Calculated properties

* IrZn3 in Pmmn: DFT (r2SCAN) compression modulus 154 GPa
* ZnSeO4 in Cmcm: DFT (r2SCAN) compression modulus 71 GPa
* Pr5Ru2O12 in C2/m: DFT (r2SCAN) compression modulus 152 GPa
* BaAgCoF6 in P1: r²SCAN+U compression modulus 41 GPa